| formula | system | theory | remark | result |
|---|---|---|---|---|
| amorphous InGaZnO4 cooled from the melt at 270 K/ps | 96 O atoms, quenched sample no. 2, free of defects | LAK on r2SCAN geometries | such values missed their lab check; a learned potential made the glass | mean absolute ¹⁷O quadrupolar coupling constant C_Q over all sites 3.76 MHz; mean abs(C_Q) of ¹⁷O (57 sites, O–metal CN = 3) 4.41 MHz; mean abs(C_Q) of ¹⁷O (39 sites, O–metal CN = 4) 2.81 MHz |
| amorphous In-Ga-Zn oxide (In:Ga:Zn = 2:1:2) | 91 O atoms, defect-free, quenched sample 2 | r2SCAN with semicore states | such values missed their lab check; a learned potential made the glass | mean absolute ¹⁷O quadrupolar coupling constant C_Q over all sites 3.04 MHz; mean abs(C_Q) of ¹⁷O (29 sites, O–metal CN = 3) 4.58 MHz; mean abs(C_Q) of ¹⁷O (61 sites, O–metal CN = 4) 2.33 MHz |
| amorphous In-Ga-Zn oxide (In:Ga:Zn = 5:1:6) | 90 O atoms, defect-free, quenched sample 3 | LAK on r2SCAN geometries | such values missed their lab check; a learned potential made the glass | mean absolute ¹⁷O quadrupolar coupling constant C_Q over all sites 2.81 MHz; mean abs(C_Q) of ¹⁷O (24 sites, O–metal CN = 3) 3.98 MHz; mean abs(C_Q) of ¹⁷O (65 sites, O–metal CN = 4) 2.41 MHz |
| amorphous In-Ga-Zn oxide (In:Ga:Zn = 1:4:1) | 102 O atoms, defect-free, quenched sample 2 | DFT (r2SCAN) | such values missed their lab check; a learned potential made the glass | mean absolute ¹⁷O quadrupolar coupling constant C_Q over all sites 4.46 MHz; mean abs(C_Q) of ¹⁷O (74 sites, O–metal CN = 3) 5.01 MHz; mean abs(C_Q) of ¹⁷O (27 sites, O–metal CN = 4) 2.95 MHz |
| amorphous In-Zn mixed oxide with a molar In-to-Zn ratio of 1:3 | 81 O atoms, quenched sample no. 1, free of defects | DFT (r2SCAN) | such values missed their lab check; a learned potential made the glass | mean absolute ¹⁷O quadrupolar coupling constant C_Q over all sites 2.58 MHz; mean abs(C_Q) of ¹⁷O (7 sites, O–metal CN = 3) 3.75 MHz; mean abs(C_Q) of ¹⁷O (73 sites, O–metal CN = 4) 2.48 MHz |
| amorphous In-Ga-Zn-O (In:Ga:Zn = 3:1:2) | in the absence of defects | DFT (r2SCAN) | such values missed their lab check; a learned potential made the glass | ensemble average of the mean ¹⁷O C_Q magnitude over 7 quenched structures 3.23 MHz; average absolute oxygen-17 quadrupole coupling constant C_Q (smallest of 7 quenched samples) 2.95 MHz; highest per-sample mean magnitude of the ¹⁷O nuclear quadrupole coupling constant C_Q across 7 quenched samples 3.49 MHz; scatter (1σ) of the mean size of the quadrupole coupling C_Q of ¹⁷O (over 7 quenched samples) 0.18 MHz; mean size of the quadrupole coupling C_Q of ⁶⁷Zn (mean over 7 quenched samples) 20.2 MHz; mean size of the quadrupole coupling C_Q of ⁶⁷Zn (lowest of 7 quenched samples) 18.0 MHz |
| amorphous In-Ga-Zn-O (In:Ga:Zn = 4:1:1) | 102 O atoms, quenched sample no. 1, free of defects | LAK on r2SCAN geometries | such values missed their lab check; a learned potential made the glass | mean absolute ¹⁷O quadrupolar coupling constant C_Q over all sites 3.06 MHz; mean abs(C_Q) of ¹⁷O (44 sites, O–metal CN = 3) 4.19 MHz; mean abs(C_Q) of ¹⁷O (58 sites, O–metal CN = 4) 2.21 MHz |
| amorphous In-Ga-Zn oxide (In:Ga:Zn = 2:2:1) | 98 O atoms, defect-free, quenched sample 2 | DFT (r2SCAN) | such values missed their lab check; a learned potential made the glass | mean absolute ¹⁷O quadrupolar coupling constant C_Q over all sites 4.05 MHz; mean abs(C_Q) of ¹⁷O (65 sites, O–metal CN = 3) 4.86 MHz; mean abs(C_Q) of ¹⁷O (31 sites, O–metal CN = 4) 2.50 MHz |
| amorphous In-Ga-Zn-O (In:Ga:Zn = 1:1:2) | 90 O atoms, quenched sample no. 2, free of defects | LAK on r2SCAN geometries | such values missed their lab check; a learned potential made the glass | mean absolute ¹⁷O quadrupolar coupling constant C_Q over all sites 3.26 MHz; mean abs(C_Q) of ¹⁷O (41 sites, O–metal CN = 3) 4.33 MHz; mean abs(C_Q) of ¹⁷O (49 sites, O–metal CN = 4) 2.37 MHz |
| amorphous In-Ga-Zn-O (In:Ga:Zn = 1:3:2) | in the absence of defects | r2SCAN with semicore states | such values missed their lab check; a learned potential made the glass | ensemble average of the mean ¹⁷O C_Q magnitude over 6 quenched structures 4.22 MHz; average absolute oxygen-17 quadrupole coupling constant C_Q (smallest of 6 quenched samples) 3.91 MHz; highest per-sample mean magnitude of the ¹⁷O nuclear quadrupole coupling constant C_Q across 6 quenched samples 4.43 MHz; scatter (1σ) of the mean size of the quadrupole coupling C_Q of ¹⁷O (over 6 quenched samples) 0.18 MHz; mean size of the quadrupole coupling C_Q of ⁶⁷Zn (mean over 6 quenched samples) 22.6 MHz; mean size of the quadrupole coupling C_Q of ⁶⁷Zn (lowest of 6 quenched samples) 20.5 MHz |